Nb5 S2 in P-1, #2 / TM / density of states within about 0.4 eV of the Fermi energy: 0.713 states/eV per atom
Mo4 N5 Ta1 in Amm2, #38, neutral interstitial N, 50-atom cell / HSEsol / density of states within about 0.4 eV of the Fermi energy: 0.384 states/eV per atom
Al2 Co1 Hf1 in P4/mmm, #123, neutral interstitial B, 32-atom cell / r²SCAN+rVV10 / density of states within about 0.4 eV of the Fermi energy: 0.477 states/eV per atom / largest local spin magnetic moment μ_spin: 0.818 μ_B
Ru2CoPtAl4 in Cmmm, neutral Ru-on-Pt antisite, 32-atom cell / DFT (PBEsol) / density of states within about 0.4 eV of the Fermi energy: 0.515 states/eV per atom / net spin magnetic moment per cell: 0.000 μ_B / largest local spin magnetic moment μ_spin: 0.000 μ_B
ZrAuAl2 in P4/mmm, neutral Au vacancy, 32-atom cell / DFT (PBEsol) / density of states within about 0.4 eV of the Fermi energy: 0.453 states/eV per atom
D022 VAl3 in I4/mmm, #139, Zr atom occupying an Al lattice site (site 2 of 2), 6.67% Zr / HSE06 hybrid DFT / density of states within about 0.4 eV of the Fermi energy: 0.244 states/eV per atom
N3 Ta2 W1 in P3, #143, Sb atom occupying a W lattice site, 1 in 6 / optB88-vdW / density of states within about 0.4 eV of the Fermi energy: 0.311 states/eV per atom
C4 Fe1 Hg1 N4 S4 in I-4, #82, B atom occupying a C lattice site, 25% B / DFT (PBEsol) / density of states within about 0.4 eV of the Fermi energy: 0.080 states/eV per atom / spin polarisation in the vicinity of the Fermi level: 5.82 % / net spin magnetic moment per cell: 5 μ_B / largest local spin magnetic moment μ_spin: 3.359 μ_B
Hf4SiP in P4/mcc / rev-vdW-DF2 / density of states within about 0.4 eV of the Fermi energy: 0.404 states/eV per atom
Ca3GaO in Pm-3m, Si substituting for Ga, 1 in 7 / r²SCAN+SOC / density of states within about 0.4 eV of the Fermi energy: 0.488 states/eV per atom
Cd1 Ge2 Na6 in C2/m, #12, In atom occupying a Cd lattice site, 1 in 4 / r2SCAN meta-GGA / density of states within about 0.4 eV of the Fermi energy: 0.192 states/eV per atom
Zr4C3Si in P63/mmc, neutral C interstitial, 64-atom cell / HSE06 hybrid DFT / density of states within about 0.4 eV of the Fermi energy: 0.190 states/eV per atom
Ga1 Sb3 Zr2 in P-4m2, #115 / vdW-DF3-opt2 / density of states within about 0.4 eV of the Fermi energy: 0.388 states/eV per atom
Pd7 Te1 in Fm-3m, #225, neutral Pd on the Te site, 32-atom cell / DFT (PBEsol) / density of states within about 0.4 eV of the Fermi energy: 1.364 states/eV per atom
Ru3CuAl4 in Pmmm, Zn substituting for Al (next to 6 Al and 8 Ru), 1 in 16 / HSE06 hybrid DFT / density of states within about 0.4 eV of the Fermi energy: 0.200 states/eV per atom
Co1 In2 Te4 in C2, #5 / DFT (PBEsol) / density of states within about 0.4 eV of the Fermi energy: 0.543 states/eV per atom / spin polarisation in the vicinity of the Fermi level: -39.59 % / largest local spin magnetic moment μ_spin: 1.791 μ_B
BaPdGa in P63/mmc, neutral O interstitial, 24-atom cell / AM05 / density of states within about 0.4 eV of the Fermi energy: 0.689 states/eV per atom
ZrWMo2S8 in P3m1, Bi substituting for Zr, 1 in 4 / HSE06 hybrid DFT / density of states within about 0.4 eV of the Fermi energy: 0.101 states/eV per atom
Al3 V2 in C2/m, #12 / DFT-LDA / density of states within about 0.4 eV of the Fermi energy: 0.519 states/eV per atom
Hf1 Ir4 Ti1 Zn2 in P4/mmm, #123 / TM (remark: doubtful) / density of states within about 0.4 eV of the Fermi energy: 0.196 states/eV per atom
Rh2 Ti2 Y1 in I4/mmm, #139 / HSE06 hybrid DFT / density of states within about 0.4 eV of the Fermi energy: 0.732 states/eV per atom
Ca2Ag in Pnma, neutral Ca interstitial, 24-atom cell / r2SCAN meta-GGA / density of states within about 0.4 eV of the Fermi energy: 0.773 states/eV per atom
Bi8 Ca4 Ni3 in P-4m2, #115, neutral Ca monovacancy (11-fold site), 30-atom cell / BEEF-vdW / density of states within about 0.4 eV of the Fermi energy: 0.637 states/eV per atom
Al1 C3 Nb4 in P6_3/mmc, #194 / HSE06 hybrid DFT / density of states within about 0.4 eV of the Fermi energy: 0.251 states/eV per atom
Al17 Nb1 Pt12 in P-31m, #162 / r²SCAN+SOC / density of states within about 0.4 eV of the Fermi energy: 0.241 states/eV per atom
Ta2Mo2S5Se3 in P3m1, Sb substituting for Ta (next to 3 S and 3 Se), 1 in 6 / HSE06+D3(BJ) / density of states within about 0.4 eV of the Fermi energy: 0.266 states/eV per atom
Zr2WTi2C5 in R3m, neutral W vacancy, 40-atom cell / HSEsol / density of states within about 0.4 eV of the Fermi energy: 0.168 states/eV per atom
Ga1 Mg3 Pd12 in P4/mmm, #123, neutral Pd monovacancy (site 4 of 5), 32-atom cell / v2-sregTM / density of states within about 0.4 eV of the Fermi energy: 0.790 states/eV per atom
Ca1 Co6 Sb4 in P-6m2, #187, Pb atom occupying a Sb lattice site (9-fold site), 1 in 12 / HSE06 hybrid DFT / density of states within about 0.4 eV of the Fermi energy: 0.231 states/eV per atom / spin polarisation in the vicinity of the Fermi level: 19.80 %
Hf2Zr2Co2In5 in P2/m, neutral Zr-on-Co antisite, 33-atom cell / r2SCAN meta-GGA / density of states within about 0.4 eV of the Fermi energy: 0.567 states/eV per atom
Ba2 Cu1 N2 in I4/mmm, #139, neutral interstitial O, 25-atom cell / DFT (PBEsol) / density of states within about 0.4 eV of the Fermi energy: 0.562 states/eV per atom
Ga1 Ge4 La2 Zn3 in P-4m2, #115 / DFT (PBEsol) / density of states within about 0.4 eV of the Fermi energy: 0.350 states/eV per atom